DFT results

r²SCAN+rVV10 gives initially bare 4H-SiC(11-20), after adsorbing 18.6 H per nm² (1.07 nm² cell) (remark: a rebuilt layer, which a real surface needn't reach) a mean Bader charge before the modification (lifted surface Si bonded to 3 H of the added atoms) of 2.74 e and a mean Bader charge after the modification (lifted surface Si bonded to 3 H of the added atoms) of 1.93 e. r²SCAN+rVV10 gives initially clean ZrN(100) after adsorption of 7.2 H atoms per nm² (0.84 nm² cell) (remark: a rebuilt layer, which a real surface needn't reach) a mean Bader charge before the modification (surface Zr bonded to 1 H of the added atoms) of 1.99 e, a mean Bader charge after the modification (surface Zr bonded to 1 H of the added atoms) of 2.17 e, a mean length of the intact back bonds to N before the modification (surface Zr bonded to 1 H of the added atoms) of 2.268 Å and a mean length of the intact back bonds to N after the modification (surface Zr bonded to 1 H of the added atoms) of 2.277 Å. r²SCAN+rVV10 gives initially bare InP(110), after adsorbing 1.4 Br per nm² (1.47 nm² cell) a mean Bader charge before the modification (surface In bonded to 1 Br of the added atoms) of 0.87 e, a mean Bader charge after the modification (surface In bonded to 1 Br of the added atoms) of 1.07 e, a mean length of the intact back bonds to P before the modification (surface In bonded to 1 Br of the added atoms) of 2.512 Å and a mean length of the intact back bonds to P after the modification (surface In bonded to 1 Br of the added atoms) of 2.578 Å. r²SCAN+rVV10 predicts that the silicon (111) surface, fully fluorine-terminated with one F per top Si atom, after adsorbing 5.2 F per nm² (1.15 nm² cell) (remark: a rebuilt layer, which a real surface needn't reach) has a mean Bader charge before the modification (lifted surface Si bonded to 1 F of the added atoms) of 0.88 e. r²SCAN+rVV10 predicts that the (111) surface of bixbyite Y₂O₃, initially bare, after O→S exchange of 6.2 per square nanometre (1.94 nm² cell) (remark: a rebuilt layer, which a real surface needn't reach) has a mean Bader charge before the modification (surface Y bonded to 1 S of the added atoms) of 2.19 e, a mean Bader charge after the modification (surface Y bonded to 1 S of the added atoms) of 2.15 e, a mean length of the intact back bonds to O before the modification (surface Y bonded to 1 S of the added atoms) of 2.266 Å and a mean length of the intact back bonds to O after the modification (surface Y bonded to 1 S of the added atoms) of 2.244 Å. r²SCAN+rVV10 gives fluorinated anatase TiO2(101), with 5.2 terminal F and 5.2 bridging F per nm², after adsorbing 6.9 HF per nm² (1.16 nm² cell) (remark: a rebuilt layer, which a real surface needn't reach) a mean Bader charge before the modification (surface O bonded to 1 H of the added atoms) of -1.18 e, a mean Bader charge after the modification (surface O bonded to 1 H of the added atoms) of -1.23 e, a mean length of the intact back bonds to Ti before the modification (surface O bonded to 1 H of the added atoms) of 1.963 Å and a mean length of the intact back bonds to Ti after the modification (surface O bonded to 1 H of the added atoms) of 1.971 Å. r²SCAN+rVV10 gives S-covered Mo(211) at a coverage of 8.3 S atoms/nm², starting from the clean surface (0.97 nm² cell) (remark: a rebuilt layer, which a real surface needn't reach; r2SCAN+rVV10's magnetism here may be an artefact) a mean Bader charge before the modification (surface Mo bonded to 2 S of the added atoms) of -0.04 e, a mean Bader charge after the modification (surface Mo bonded to 2 S of the added atoms) of 0.36 e, a mean length of the intact back bonds to Mo before the modification (surface Mo bonded to 2 S of the added atoms) of 2.685 Å and a mean length of the intact back bonds to Mo after the modification (surface Mo bonded to 2 S of the added atoms) of 2.730 Å. r²SCAN+rVV10 predicts that N-covered W(110) at a coverage of 10.6 N atoms/nm², starting from the clean surface (0.85 nm² cell) (remark: a rebuilt layer, which a real surface needn't reach) has a mean Bader charge before the modification (lifted surface W bonded to 3 N of the added atoms) of -0.07 e, a mean Bader charge after the modification (lifted surface W bonded to 3 N of the added atoms) of 1.49 e, a mean length of the intact back bonds to W before the modification (lifted surface W bonded to 3 N of the added atoms) of 2.739 Å and a mean length of the intact back bonds to W after the modification (lifted surface W bonded to 3 N of the added atoms) of 2.596 Å. r²SCAN+rVV10 gives a fluorinated hexagonal La₂O₃(0001) model with F, restructured, after 0.8 O per nm² were each replaced by 2 F (1.20 nm² cell) a mean Bader charge before the modification (surface La bonded to 1 F of the added atoms) of 2.20 e, a mean Bader charge after the modification (surface La bonded to 1 F of the added atoms) of 2.22 e, a mean length of the intact back bonds to F, O before the modification (surface La bonded to 1 F of the added atoms) of 2.450 Å and a mean length of the intact back bonds to F, O after the modification (surface La bonded to 1 F of the added atoms) of 2.450 Å. r²SCAN+rVV10 predicts that bare TiO₂-terminated tetragonal SrTiO₃(001) after adsorption of 7.4 HF per nm² (1.21 nm² cell) (remark: a rebuilt layer, which a real surface needn't reach) has a mean Bader charge before the modification (lifted surface O bonded to 2 H of the added atoms) of -1.25 e, a mean Bader charge after the modification (lifted surface O bonded to 2 H of the added atoms) of -1.22 e, a mean length of the intact back bonds to Ti before the modification (lifted surface O bonded to 2 H of the added atoms) of 1.984 Å and a mean length of the intact back bonds to Ti after the modification (lifted surface O bonded to 2 H of the added atoms) of 2.132 Å. r²SCAN+rVV10 gives O-covered Ag(100) at a coverage of 6.0 O atoms/nm², starting from the clean surface (1.33 nm² cell) a mean Bader charge before the modification (surface Ag bonded to 2 O of the added atoms) of -0.02 e, a mean Bader charge after the modification (surface Ag bonded to 2 O of the added atoms) of 0.41 e, a mean length of the intact back bonds to Ag before the modification (surface Ag bonded to 2 O of the added atoms) of 2.870 Å and a mean length of the intact back bonds to Ag after the modification (surface Ag bonded to 2 O of the added atoms) of 2.958 Å. r²SCAN+rVV10 gives initially bare Au(111), after adsorbing 1.1 O per nm² (0.87 nm² cell) a mean Bader charge before the modification (surface Au bonded to 1 O of the added atoms) of -0.03 e, a mean Bader charge after the modification (surface Au bonded to 1 O of the added atoms) of 0.19 e, a mean length of the intact back bonds to Au before the modification (surface Au bonded to 1 O of the added atoms) of 2.907 Å and a mean length of the intact back bonds to Au after the modification (surface Au bonded to 1 O of the added atoms) of 2.979 Å. r²SCAN+rVV10 predicts that initially bare MgO(100), after replacing 8.5 O per nm² by S (1.41 nm² cell) (remark: a rebuilt layer, which a real surface needn't reach) has a mean Bader charge before the modification (lifted surface Mg bonded to 4 S of the added atoms) of 1.74 e and a mean Bader charge after the modification (lifted surface Mg bonded to 4 S of the added atoms) of 1.67 e. r²SCAN+rVV10 gives the initially clean (100) surface of NbN after 5.2 N per nm² have each been replaced by 3 Cl (0.78 nm² cell) (remark: a rebuilt layer, which a real surface needn't reach; the slab may be too thin) a mean Bader charge before the modification (surface Nb bonded to 1 Cl of the added atoms) of 1.69 e, a mean Bader charge after the modification (surface Nb bonded to 1 Cl of the added atoms) of 1.72 e, a mean length of the intact back bonds to N before the modification (surface Nb bonded to 1 Cl of the added atoms) of 2.211 Å and a mean length of the intact back bonds to N after the modification (surface Nb bonded to 1 Cl of the added atoms) of 2.201 Å.